DFT results

- ZrF4 in P2_1/c, Li interstitial (Li_i): r²SCAN with HSE06 band edges (remark: further charges may be stable) (+1/0) donor level above the valence band 6.52 eV, (+1/0) donor level below the conduction band 1.32 eV